Relaxed structures from a DFT study of interstitial O near the interface of Hf0.5Zr0.5O2/SiO2 on Si(001)

They can include metastable forms and reference structures, such as a clean host or a free molecule. Learned potentials proposed many of the starting structures, and made any amorphous part.

A periodic cell (H4Hf17O131Si122Zr16, charge -1, net moment 1 μB), relaxed in r2SCAN:
290
Lattice="10.8885 0 0 0 10.8885 0 1.0861 -0.355 38.0228" pbc="T T T"
O 2.873 2.753 0.221
Si 4.052 3.879 0.288
O 8.336 8.136 0.264
Si 9.482 9.287 0.251
Si 1.608 1.749 0.427
Si 2.026 7.062 0.364
Si 4.132 9.411 0.428
Si 7.219 6.983 0.496
Si 7.531 1.814 0.557
Si 9.208 3.597 0.608
Si 0.264 8.163 1.549
Si 2.85 0.071 1.633
Si 8.506 0.04 1.723
Si 5.699 2.8 1.666
Si 3.046 5.483 1.736
Si 8.33 5.396 1.811
Si 5.655 8.21 1.76
Si 0.116 2.779 1.876
Si 4.295 1.396 2.986
Si 9.807 6.81 3.002
Si 1.549 9.544 3.006
Si 1.581 4.173 3.08
Si 4.359 6.822 3.139
Si 7.058 9.59 3.053
Si 9.798 1.309 3.209
Si 6.947 4.117 3.172
Si 5.651 0.041 4.401
Si 2.948 2.752 4.396
Si 2.928 8.204 4.407
Si 8.424 8.179 4.385
Si 0.274 -0.042 4.509
Si 8.366 2.719 4.465
Si 0.231 5.502 4.457
Si 5.66 5.48 4.55
Si 1.622 1.382 5.802
Si 6.999 1.373 5.802
Si 4.269 4.094 5.82
Si 9.752 4.103 5.793
Si 7.075 6.847 5.818
Si 1.586 6.855 5.799
Si 9.754 9.508 5.812
Si 4.304 9.556 5.778
Si 8.379 0.004 7.14
Si 2.967 0.027 7.182
Si 0.23 2.735 7.157
Si 5.652 2.739 7.164
Si 2.926 5.481 7.162
Si 8.407 5.458 7.185
Si 0.221 8.167 7.187
Si 5.677 8.2 7.161
Si 4.328 1.387 8.545
Si 9.731 1.368 8.502
Si 1.577 4.121 8.516
Si 7.016 4.09 8.522
Si 4.312 6.817 8.517
Si 1.586 9.536 8.52
Si 7.043 9.552 8.527
Si 9.759 6.813 8.558
Si 5.706 0.032 9.898
Si 11.071 -0.017 9.862
Si 8.36 2.713 9.889
Si 2.969 2.789 9.868
Si 11.109 5.445 9.916
Si 5.664 5.45 9.897
Si 2.963 8.187 9.888
Si 8.38 8.176 9.907
Si 1.577 1.383 11.103
Si 9.696 4.089 11.234
Si 1.597 6.821 11.243
Si 4.369 9.54 11.225
Si 7.034 1.365 11.32
Si 4.333 4.104 11.305
Si 7.008 6.815 11.258
Si 9.716 9.535 11.293
Si 2.983 0.094 12.445
Si 11.075 2.655 12.479
Si 2.977 5.513 12.638
Si 8.349 5.457 12.636
Si 11.115 8.165 12.614
Si 8.334 -0.044 12.726
Si 5.688 2.733 12.711
Si 5.695 8.183 12.666
Si 1.541 4.048 13.747
Si 1.684 9.596 13.758
Si 4.286 1.317 13.985
Si 9.792 1.31 13.951
Si 9.745 6.815 13.984
Si 7.02 4.119 14.092
Si 4.269 6.917 14.069
Si 7.007 9.482 14.19
Si 2.619 2.525 15.133
Si 10.96 5.184 15.137
Si 0.561 0.156 15.199
Si 8.738 2.938 15.253
Si 3.284 8.758 15.252
Si 5.102 10.4 15.291
Si 5.842 5.769 15.393
Si 8.252 7.859 15.52
O 1.559 1.377 15.594
O 9.87 4.058 15.662
O 7.065 6.774 15.783
H 0.893 5.805 16.192
O 8.19 2.136 16.545
O 3 3.32 16.474
O 11.222 10.206 16.569
H 5.392 -0.063 16.688
O 2.477 8.586 16.675
O 5.062 5.459 16.772
O 8.922 8.162 16.967
Si 1.31 9.335 17.576
O 6.383 3.508 17.724
O 10.003 5.948 17.883
Si 7.786 2.725 18.032
Si 2.503 3.384 18.041
O 0.982 3.99 18.075
Si 5.274 4.61 18.153
Si 9.784 7.518 18.23
O 11.238 8.235 18.241
O 9.098 3.6 18.426
O 2.563 1.911 18.65
O 2.075 10.248 18.642
O 3.774 4.215 18.658
Si 10.418 4.558 18.674
O 7.31 1.538 18.976
O 6.007 5.45 19.306
Si 1.982 0.709 19.58
O 9.002 7.738 19.627
O 11.316 1.017 19.813
O 6.435 10.073 19.914
O 8.967 0.035 20.249
Si 7.409 0.478 20.208
O 10.679 4.932 20.188
O 2.815 0.556 20.929
Si 10.095 1.045 20.886
Si 6.322 5.218 20.892
O 9.463 2.512 20.99
Si 9.206 8.045 21.234
O 7.764 4.739 21.369
Hf 5.911 8.848 21.364
O 5.205 4.174 21.467
O 6.204 6.73 21.481
O 10.381 9.035 21.515
O 7.033 1.109 21.634
O 3.199 5.771 21.735
Zr 9.819 4.351 21.886
O 4.08 8.256 21.956
O 7.815 8.605 21.979
O 9.365 6.672 22.113
O 2.805 3.127 22.196
O 1.516 7.788 22.175
O 10.635 0.469 22.333
Si 3.823 4.367 22.267
Si 2.942 7.2 22.44
O 5.294 10.337 22.621
Hf 3.166 1.045 22.847
O 11.003 3.038 22.85
Zr 11.531 9.345 23.128
O 11.438 5.305 23.172
Zr 7.579 6.575 23.235
O 2.557 9.988 23.346
Hf 6.579 0.866 23.552
O 4.912 1.998 23.602
O 3.79 4.575 23.917
O 6.45 4.999 23.885
O 1.733 1.647 23.989
O 8.415 2.01 23.958
O 8.898 4.875 23.96
O 5.838 7.593 24.042
Hf 10.447 1.592 24.061
Hf 1.633 3.828 24.108
O 3.287 7.203 24.111
Zr 4.416 9.195 24.181
Zr 10.427 6.166 24.7
O 11.475 7.948 24.711
O 8.631 7.47 24.777
O 10.718 10.582 24.808
O 6.332 10.14 24.863
Zr 7.545 3.633 25.043
Hf 5.004 5.935 25.011
O 3.83 0.297 25.136
O 10.989 3.151 25.402
O 6.593 1.698 25.557
O 1.323 5.533 25.575
Zr 4.489 2.3 25.71
O 2.68 3.085 25.974
O 5.597 4.048 26.015
Hf 2.121 7.325 26.055
O 3.718 8.766 26.107
O 6.658 6.33 26.389
O 3.761 6.057 26.582
O 8.63 9.776 26.557
Zr 6.846 -0.195 26.743
O 9.732 6.078 26.656
Hf 8.279 7.609 26.776
Hf 10.55 10.434 26.815
O 1.477 0.806 26.958
O 7.998 3.774 26.972
O 1.293 9.143 26.961
Zr 3.057 10.504 26.956
O 9.928 1.469 27.082
Hf 0.971 2.764 27.203
O 4.688 0.998 27.418
O 6.493 8.871 27.619
Zr 6.491 4.966 27.935
O 1.87 6.891 28.138
O 9.964 7.993 28.093
O 7.281 1.159 28.233
O 10.389 3.954 28.28
Hf 8.888 2.526 28.418
O 2.243 3.81 28.437
O 4.891 3.736 28.565
Zr 3.359 5.524 28.558
O 8.015 6.202 28.626
Hf 9.951 5.915 28.751
O 5.201 6.469 28.941
Zr 11.713 8.547 29.047
O 2.797 9.718 28.963
O 10.622 10.377 28.953
Zr 5.596 1.912 29.225
Hf 5.785 8.385 29.441
O 0.918 1.903 29.479
O 7.294 3.473 29.471
O 5.4 10.504 29.735
O 3.732 1.527 30.003
O 11.025 6.973 30.22
O 9.237 1.885 30.347
Hf 2.368 2.992 30.292
O 2.907 5.143 30.492
O 7.389 8.252 30.463
Hf 3.601 10.386 30.596
Zr 10.881 0.521 30.658
O 9.532 4.666 30.859
O 4.437 8.504 31.007
O 0.936 9.389 30.993
O 5.847 2.524 31.346
Zr 7.918 3.262 31.447
O 1.986 0.881 31.727
O 1.057 3.706 31.759
Si 7.708 8.46 32.024
Si 10.579 4.521 32.058
O 3.505 3.395 32.191
O 7.088 4.973 32.181
Hf 11.153 7.882 32.184
O 9.166 7.911 32.332
O 9.887 0.135 32.411
O 2.393 7.251 32.366
O 7.45 10.006 32.413
Zr 2.51 5.21 32.538
Si 4.844 2.627 32.612
O 11.219 5.841 32.73
O 7.815 1.761 32.777
O 3.249 9.87 32.833
O 6.516 7.639 32.869
Si 8.409 0.289 33.019
Hf 4.074 7.987 33.014
Si 2.78 0.505 33.101
O 4.287 1.165 33.076
O 4.747 5.983 33.074
O 9.806 3.611 33.207
Si 6.392 5.986 33.184
O 5.45 3.36 33.958
O 11.226 8.724 34.023
O 1.952 0.807 34.435
O 2.432 5.231 34.539
O 7.208 5.874 34.613
O 8.259 0.089 34.657
Si 10.008 3.466 34.836
O 3.44 7.663 34.931
O 11.527 2.912 35.231
O 8.827 2.535 35.415
O 9.656 4.931 35.429
O 9.285 7.49 35.384
Si 10.787 8.158 35.44
Si 1.976 1.983 35.541
O 3.503 2.578 35.495
Si 5.127 2.837 35.462
Si 2.469 6.501 35.52
Si 7.826 1.276 35.647
Si 8.506 6.083 35.559
O 6.217 1.621 35.662
O 11.858 7.032 35.896
O 5.451 3.843 36.73
O 10.811 9.259 36.698
O 1.883 1.288 37.025
O 2.906 5.914 37.002
O 7.877 6.024 37.078
O 8.158 0.794 37.165
H 5.869 9.629 37.246
H 10.814 3.694 37.329
O 4.131 7.921 38.007

A periodic cell (H4Hf17O131Si122Zr16, charge -1, net moment 1 μB), relaxed in r2SCAN:
290
Lattice="10.8885 0 0 0 10.8885 0 1.0861 -0.355 38.0228" pbc="T T T"
O 2.868 2.758 0.218
Si 9.483 9.289 0.249
Si 4.052 3.88 0.284
O 8.333 8.141 0.261
Si 1.606 1.751 0.422
Si 2.027 7.065 0.364
Si 4.13 9.416 0.423
Si 7.22 6.985 0.493
Si 7.532 1.815 0.557
Si 9.207 3.6 0.603
Si 0.263 8.166 1.547
Si 2.849 0.075 1.629
Si 8.507 0.042 1.721
Si 5.698 2.802 1.662
Si 3.047 5.486 1.734
Si 8.33 5.399 1.808
Si 5.654 8.214 1.753
Si 0.114 2.782 1.87
Si 4.293 1.401 2.982
Si 9.805 6.815 2.999
Si 1.547 9.549 3.002
Si 7.056 9.594 3.048
Si 1.579 4.178 3.074
Si 4.358 6.828 3.135
Si 9.796 1.315 3.206
Si 6.945 4.123 3.167
Si 5.648 0.046 4.396
Si 2.945 2.758 4.391
Si 2.926 8.21 4.401
Si 8.421 8.185 4.38
Si 0.272 -0.035 4.504
Si 8.363 2.726 4.46
Si 0.229 5.507 4.452
Si 5.659 5.486 4.545
Si 1.619 1.39 5.797
Si 6.994 1.381 5.797
Si 4.266 4.102 5.814
Si 9.748 4.111 5.788
Si 1.582 6.863 5.793
Si 7.071 6.855 5.813
Si 9.75 9.516 5.806
Si 4.3 9.563 5.773
Si 8.375 0.013 7.134
Si 2.962 0.035 7.176
Si 0.225 2.744 7.151
Si 5.647 2.748 7.158
Si 2.922 5.489 7.155
Si 8.403 5.467 7.18
Si 0.217 8.175 7.181
Si 5.673 8.208 7.155
Si 4.322 1.397 8.538
Si 9.726 1.379 8.496
Si 1.571 4.131 8.508
Si 7.01 4.1 8.515
Si 4.306 6.827 8.51
Si 1.579 9.547 8.514
Si 7.037 9.563 8.519
Si 9.754 6.824 8.551
Si 5.702 0.044 9.89
Si 11.064 -0.006 9.857
Si 8.354 2.723 9.883
Si 2.96 2.798 9.862
Si 5.658 5.46 9.889
Si 11.103 5.455 9.908
Si 2.957 8.198 9.88
Si 8.376 8.19 9.899
Si 1.566 1.397 11.101
Si 9.689 4.101 11.226
Si 1.589 6.834 11.234
Si 7.002 6.83 11.245
Si 4.362 9.554 11.214
Si 7.028 1.375 11.314
Si 4.325 4.113 11.294
Si 9.707 9.55 11.289
Si 2.977 0.107 12.436
Si 11.06 2.665 12.479
Si 2.969 5.524 12.623
Si 8.344 5.476 12.623
Si 11.106 8.179 12.605
Si 8.325 -0.029 12.728
Si 5.68 2.743 12.702
Si 5.691 8.199 12.651
Si 1.532 4.064 13.736
Si 1.674 9.61 13.746
Si 4.28 1.327 13.979
Si 9.775 1.327 13.962
Si 9.735 6.833 13.977
Si 4.265 6.929 14.045
Si 7.013 4.138 14.071
Si 6.994 9.493 14.186
Si 2.612 2.542 15.118
Si 10.952 5.203 15.126
Si 0.557 0.169 15.194
Si 3.27 8.755 15.235
Si 8.719 2.969 15.255
Si 5.085 10.405 15.289
Si 5.835 5.784 15.371
Si 8.241 7.872 15.52
O 1.551 1.395 15.579
O 9.857 4.084 15.657
O 7.057 6.782 15.786
H 0.879 5.824 16.186
O 2.987 3.341 16.458
O 8.139 2.204 16.553
O 2.447 8.545 16.644
O 11.236 10.22 16.567
H 5.375 -0.06 16.686
O 5.029 5.459 16.73
O 8.915 8.183 16.964
Si 1.324 9.336 17.563
O 6.405 3.611 17.818
O 10.013 5.993 17.91
Si 2.498 3.4 18.025
Si 7.789 2.783 18.059
O 0.987 4.025 18.075
Si 5.239 4.685 18.154
Si 9.771 7.564 18.243
O 11.224 8.286 18.267
O 9.133 3.622 18.419
O 2.553 1.922 18.622
O 3.755 4.234 18.647
O 2.16 10.238 18.587
Si 10.433 4.595 18.673
O 7.337 1.578 18.987
O 5.866 5.62 19.293
Si 2.029 0.687 19.539
O 8.969 7.787 19.63
O 11.34 0.911 19.743
O 6.392 10.125 19.873
O 8.966 -0.003 20.197
Si 7.406 0.475 20.186
O 10.675 4.937 20.205
Si 10.128 0.967 20.812
Si 6.291 5.244 20.833
O 2.859 0.565 20.89
O 9.54 2.451 20.938
O 7.718 4.571 21.052
Si 9.133 8.051 21.251
Hf 5.857 8.837 21.315
O 5.198 4.186 21.423
O 6.303 6.707 21.522
O 7.108 1.101 21.633
O 10.297 9.041 21.587
O 3.178 5.755 21.724
Zr 9.626 4.283 21.751
O 7.77 8.63 22.032
O 9.282 6.628 22.06
O 1.54 7.889 22.14
O 4.198 8.302 22.102
O 2.824 3.094 22.177
Si 3.821 4.35 22.224
O 10.7 0.516 22.284
O 5.265 10.424 22.605
Hf 3.212 1.041 22.814
Si 2.286 6.651 22.751
O 10.955 3.336 22.946
Zr 11.507 9.361 23.143
O 1.106 5.589 23.247
Zr 7.571 6.669 23.34
O 2.493 10.05 23.331
Hf 6.592 0.857 23.535
O 4.943 2.018 23.605
O 1.713 1.684 23.921
O 8.445 2.088 23.908
O 3.818 4.53 23.892
O 8.954 4.932 23.921
O 6.498 5.007 23.859
Hf 10.469 1.653 23.983
Zr 4.333 9.093 23.98
O 5.823 7.551 24.146
Hf 1.725 3.78 24.195
O 3.164 7.067 24.157
O 11.47 7.91 24.725
Zr 10.433 6.134 24.806
O 8.698 7.505 24.837
O 6.395 10.138 24.828
O 10.673 10.645 24.791
Zr 7.563 3.643 25.037
Hf 4.991 5.886 25.008
O 3.81 0.335 25.105
O 11.015 3.119 25.428
O 6.641 1.697 25.545
Zr 4.535 2.25 25.712
O 1.279 5.482 25.727
O 2.714 3.06 25.972
O 5.62 4.033 25.984
O 3.674 8.749 26.011
Hf 2.136 7.307 26.102
O 6.703 6.288 26.386
O 3.788 6.033 26.606
O 8.648 9.763 26.61
Zr 6.831 -0.224 26.706
O 9.715 6.04 26.678
Hf 8.279 7.615 26.836
Hf 10.561 10.455 26.803
O 1.498 0.793 26.948
Zr 3.071 10.47 26.894
O 8.016 3.756 26.972
O 1.272 9.123 26.959
O 9.962 1.473 27.127
Hf 0.978 2.743 27.236
O 4.74 0.917 27.393
O 6.496 8.833 27.613
Zr 6.505 4.942 27.927
O 9.971 7.931 28.129
O 7.297 1.141 28.218
O 1.939 6.908 28.192
O 10.398 3.941 28.305
Hf 8.885 2.511 28.429
O 4.914 3.682 28.523
O 2.265 3.785 28.454
Zr 3.383 5.498 28.579
O 8.013 6.182 28.653
Hf 9.944 5.885 28.812
O 2.811 9.707 28.935
O 5.224 6.434 28.956
O 10.623 10.353 28.952
Zr 0.836 8.535 29.051
Zr 5.619 1.875 29.22
Hf 5.792 8.362 29.444
O 0.929 1.881 29.479
O 7.298 3.456 29.482
O 5.415 10.48 29.745
O 3.745 1.504 29.986
O 11.05 6.951 30.24
Hf 2.381 2.961 30.307
O 9.248 1.877 30.36
O 2.947 5.1 30.511
O 7.4 8.244 30.462
Hf 3.601 10.365 30.575
Zr 10.884 0.503 30.654
O 9.536 4.672 30.861
O 4.432 8.478 30.996
O 0.954 9.377 30.992
O 5.849 2.51 31.346
Zr 7.919 3.245 31.455
O 2 0.874 31.72
O 1.057 3.699 31.755
Si 7.719 8.444 32.024
Si 10.582 4.515 32.061
O 3.498 3.357 32.218
O 7.097 4.959 32.185
Hf 11.168 7.869 32.19
O 9.177 7.895 32.329
O 9.895 0.118 32.412
O 2.399 7.228 32.366
O 7.459 9.988 32.419
Zr 2.516 5.187 32.547
Si 4.852 2.602 32.618
O 11.223 5.827 32.746
O 7.816 1.741 32.78
O 3.248 9.85 32.822
O 6.523 7.623 32.862
Si 8.418 0.271 33.023
Hf 4.08 7.972 33.007
Si 2.793 0.487 33.094
O 4.306 1.136 33.079
O 4.754 5.966 33.077
O 9.803 3.6 33.201
Si 6.399 5.973 33.185
O 5.462 3.343 33.957
O 11.235 8.718 34.025
O 1.962 0.794 34.426
O 2.443 5.218 34.547
O 7.215 5.865 34.614
O 8.269 0.076 34.662
Si 10.011 3.455 34.831
O 3.447 7.653 34.926
O 11.531 2.899 35.218
O 8.83 2.526 35.411
O 9.662 4.921 35.425
O 9.294 7.481 35.382
Si 10.796 8.152 35.441
Si 1.982 1.972 35.532
O 3.51 2.565 35.49
Si 5.133 2.824 35.462
Si 2.477 6.494 35.521
Si 7.832 1.264 35.648
Si 8.514 6.075 35.558
O 6.222 1.608 35.666
O 11.866 7.024 35.896
O 5.455 3.837 36.725
O 10.817 9.255 36.696
O 1.885 1.282 37.019
O 2.914 5.912 37.004
O 7.885 6.019 37.076
O 8.165 0.788 37.166
H 5.866 9.634 37.241
H 10.813 3.694 37.322
O 4.128 7.927 38.004

A periodic cell (H4Hf17O131Si122Zr16, charge -2), relaxed in r2SCAN:
290
Lattice="10.8885 0 0 0 10.8885 0 1.0861 -0.355 38.0228" pbc="T T T"
O 2.893 2.745 0.19
O 8.352 8.131 0.234
Si 4.072 3.873 0.292
Si 9.499 9.284 0.255
Si 1.629 1.745 0.428
Si 2.042 7.061 0.372
Si 4.146 9.406 0.431
Si 7.236 6.982 0.497
Si 7.547 1.809 0.565
Si 9.222 3.59 0.612
Si 0.28 8.16 1.54
Si 2.865 0.066 1.627
Si 8.524 0.034 1.716
Si 5.715 2.796 1.658
Si 3.065 5.478 1.727
Si 8.345 5.395 1.803
Si 5.673 8.206 1.754
Si 0.137 2.774 1.867
Si 4.313 1.392 2.985
Si 9.824 6.807 3
Si 1.566 9.539 3.004
Si 1.599 4.17 3.078
Si 4.378 6.816 3.137
Si 7.075 9.586 3.052
Si 9.818 1.304 3.204
Si 6.965 4.114 3.168
Si 5.667 0.036 4.393
Si 2.966 2.749 4.386
Si 0.25 5.5 4.448
Si 2.947 8.198 4.396
Si 8.442 8.176 4.376
Si 8.384 2.714 4.452
Si 5.68 5.476 4.543
Si 0.292 10.844 4.501
Si 1.642 1.379 5.797
Si 7.017 1.37 5.795
Si 4.287 4.09 5.814
Si 9.77 4.099 5.785
Si 7.094 6.845 5.814
Si 1.604 6.853 5.794
Si 9.771 9.505 5.807
Si 4.321 9.551 5.773
Si 8.397 0.002 7.128
Si 0.248 2.733 7.144
Si 2.943 5.478 7.149
Si 2.985 0.024 7.171
Si 5.671 2.736 7.152
Si 8.427 5.455 7.174
Si 0.239 8.164 7.176
Si 5.696 8.196 7.15
Si 4.347 1.384 8.537
Si 9.75 1.365 8.494
Si 1.595 4.118 8.507
Si 7.034 4.087 8.513
Si 4.329 6.814 8.51
Si 1.603 9.533 8.513
Si 7.062 9.55 8.52
Si 9.779 6.809 8.551
Si 11.089 -0.02 9.848
Si 5.726 0.029 9.884
Si 8.379 2.711 9.873
Si 2.988 2.786 9.853
Si 5.682 5.447 9.881
Si 11.126 5.441 9.904
Si 2.981 8.183 9.875
Si 8.399 8.174 9.893
Si 1.595 1.383 11.092
Si 9.713 4.084 11.225
Si 1.615 6.817 11.235
Si 7.026 6.812 11.246
Si 4.386 9.54 11.216
Si 7.054 1.363 11.309
Si 4.351 4.102 11.294
Si 9.736 9.533 11.283
Si 3.001 0.092 12.423
Si 11.092 2.652 12.458
Si 2.996 5.51 12.623
Si 8.365 5.455 12.615
Si 5.712 8.18 12.646
Si 11.135 8.164 12.597
Si 8.354 -0.044 12.71
Si 5.707 2.731 12.693
Si 1.562 4.04 13.735
Si 1.701 9.6 13.748
Si 9.81 1.312 13.942
Si 4.303 1.315 13.969
Si 9.761 6.813 13.968
Si 7.037 4.117 14.08
Si 4.291 6.912 14.059
Si 7.026 9.478 14.174
Si 2.64 2.516 15.111
Si 10.974 5.179 15.107
Si 0.579 0.158 15.175
Si 8.756 2.941 15.226
Si 3.303 8.756 15.227
Si 5.117 10.392 15.265
Si 5.863 5.767 15.367
Si 8.267 7.856 15.496
O 1.58 1.374 15.595
O 9.884 4.06 15.66
O 7.082 6.772 15.783
H 0.9 5.801 16.168
O 8.214 2.141 16.531
O 3.027 3.31 16.461
O 11.236 10.214 16.557
H 5.399 -0.072 16.664
O 2.499 8.594 16.663
O 5.089 5.453 16.758
O 8.936 8.156 16.954
Si 1.326 9.339 17.549
O 6.408 3.503 17.734
O 10.025 5.947 17.889
Si 7.816 2.722 18.012
Si 2.529 3.381 18.019
O 1.009 3.988 18.07
Si 5.295 4.61 18.134
Si 9.803 7.521 18.208
O 11.257 8.239 18.227
O 9.125 3.592 18.43
O 2.585 1.912 18.647
O 3.798 4.211 18.648
O 2.079 10.245 18.637
Si 10.444 4.553 18.659
O 7.348 1.532 18.964
O 6.02 5.451 19.299
Si 1.995 0.709 19.564
O 9.028 7.742 19.617
O 11.332 1.031 19.813
O 6.457 10.074 19.91
Si 7.432 0.48 20.197
O 10.703 4.914 20.182
O 8.987 0.028 20.261
O 2.825 0.553 20.921
Si 10.116 1.044 20.885
Si 6.337 5.217 20.878
O 9.472 2.505 21.004
Si 9.227 8.041 21.221
O 7.778 4.748 21.374
Hf 5.932 8.845 21.352
O 5.226 4.172 21.463
O 6.215 6.728 21.476
O 10.396 9.033 21.521
O 7.046 1.113 21.624
O 3.22 5.771 21.731
Zr 9.84 4.349 21.872
O 4.101 8.257 21.958
O 7.833 8.596 21.969
O 9.387 6.669 22.105
O 2.824 3.128 22.191
O 1.536 7.788 22.173
O 10.665 0.467 22.33
Si 3.843 4.366 22.26
Si 2.963 7.2 22.436
O 5.317 10.333 22.613
Hf 3.183 1.044 22.831
O 11.027 3.039 22.846
Zr 0.663 9.345 23.124
O 11.461 5.304 23.168
Zr 7.598 6.566 23.218
O 2.579 9.989 23.343
Hf 6.598 0.865 23.539
O 4.929 1.993 23.593
O 3.811 4.573 23.912
O 6.47 4.994 23.883
O 1.757 1.646 23.985
O 8.437 2.005 23.955
O 8.919 4.87 23.956
O 5.858 7.588 24.038
Hf 10.47 1.592 24.054
Hf 1.654 3.828 24.103
O 3.306 7.2 24.108
Zr 4.438 9.192 24.173
Zr 10.446 6.165 24.692
O 11.494 7.947 24.709
O 8.648 7.464 24.768
O 10.739 10.582 24.805
O 6.358 10.138 24.853
Zr 7.566 3.631 25.037
Hf 5.025 5.933 25.006
O 3.856 0.292 25.136
O 11.011 3.147 25.399
O 6.611 1.697 25.548
O 1.341 5.532 25.57
Zr 4.508 2.296 25.7
O 2.702 3.083 25.971
O 5.617 4.044 26.012
Hf 2.141 7.323 26.051
O 3.738 8.763 26.101
O 6.677 6.329 26.386
O 3.781 6.054 26.576
O 9.753 6.079 26.649
O 8.65 9.774 26.551
Zr 6.866 -0.194 26.734
Hf 8.3 7.607 26.767
Hf 10.571 10.431 26.812
O 1.5 0.804 26.953
O 8.02 3.773 26.966
O 1.315 9.142 26.957
Zr 3.08 10.5 26.953
O 9.95 1.467 27.08
Hf 0.994 2.761 27.2
O 4.71 0.999 27.413
O 6.509 8.876 27.611
Zr 6.512 4.964 27.93
O 1.894 6.892 28.134
O 9.985 7.993 28.087
O 7.303 1.16 28.224
O 10.411 3.955 28.272
Hf 8.91 2.526 28.414
O 2.265 3.81 28.431
O 4.913 3.738 28.563
Zr 3.382 5.523 28.557
O 8.037 6.201 28.62
Hf 9.972 5.915 28.748
O 5.223 6.47 28.935
O 10.644 10.376 28.948
Zr 0.845 8.546 29.045
O 2.821 9.719 28.961
Zr 5.618 1.912 29.222
Hf 5.804 8.387 29.436
O 0.939 1.904 29.47
O 7.316 3.473 29.464
O 5.425 10.51 29.734
O 3.752 1.529 29.993
O 11.048 6.972 30.211
O 9.262 1.886 30.339
Hf 2.388 2.994 30.288
O 2.929 5.14 30.486
O 7.408 8.252 30.454
Hf 3.625 10.389 30.595
Zr 10.904 0.521 30.655
O 9.555 4.669 30.848
O 4.459 8.507 30.999
O 0.952 9.389 30.989
O 5.865 2.53 31.338
Zr 7.938 3.264 31.445
O 2.005 0.881 31.717
O 1.076 3.706 31.751
Si 7.728 8.457 32.016
Si 10.598 4.521 32.051
O 3.523 3.393 32.185
O 7.107 4.976 32.17
Hf 11.176 7.884 32.189
O 9.187 7.907 32.316
O 9.907 0.136 32.403
O 2.414 7.249 32.356
O 7.473 10.004 32.403
Zr 2.53 5.208 32.54
Si 4.864 2.627 32.609
O 11.239 5.84 32.722
O 7.832 1.757 32.758
O 3.264 9.868 32.822
O 6.537 7.638 32.861
Si 8.428 0.288 33.015
Hf 4.091 7.986 33.015
Si 2.798 0.504 33.095
O 4.308 1.158 33.053
O 4.768 5.983 33.064
O 9.821 3.612 33.194
Si 6.414 5.986 33.18
O 5.47 3.357 33.952
O 11.238 8.728 34.017
O 1.97 0.806 34.425
O 2.458 5.235 34.532
O 8.276 0.091 34.649
O 7.228 5.872 34.605
Si 10.026 3.465 34.83
O 3.456 7.662 34.919
O 11.546 2.909 35.21
O 8.84 2.534 35.393
O 9.675 4.932 35.414
O 9.301 7.489 35.364
Si 10.801 8.162 35.44
Si 1.995 1.98 35.54
O 3.521 2.577 35.471
Si 5.146 2.836 35.464
Si 2.487 6.501 35.524
Si 7.844 1.274 35.649
O 6.234 1.616 35.647
Si 8.524 6.084 35.561
O 11.872 7.026 35.872
O 5.471 3.841 36.724
O 10.832 9.256 36.693
O 1.904 1.285 37.015
O 2.922 5.918 36.998
O 7.895 6.023 37.071
O 8.183 0.796 37.159
H 5.885 9.625 37.249
H 10.815 3.673 37.321
O 4.148 7.917 37.993
